LDA gives a bilayer of GaSe-type In2SSe (S-In-In-Se from the bottom) on InSe in AbbA AbbA stacking (site letters run upward, cations lowercase and anions uppercase, layers constrained to equal in-plane lattice constants) (remark: not checked against measurements) an E − E(AbbA BccB) of 82.85 meV per unit cell, a perpendicular distance between facing atomic planes of neighbouring layers of 3.673 Å and a dipole potential step (upper vacuum relative to lower vacuum) of 214.4 mV.
rev-vdW-DF2 gives a parallel bilayer of InSe in AbbA AbbA stacking (-4% in-plane biaxial strain, sites labeled bottom to top, uppercase for anions and lowercase for cations) (remark: not checked against measurements; sensitive to the choice of valence shells) an E − E(AbbA BccB) of 73.19 meV per unit cell and a perpendicular distance between facing atomic planes of neighbouring layers of 3.742 Å.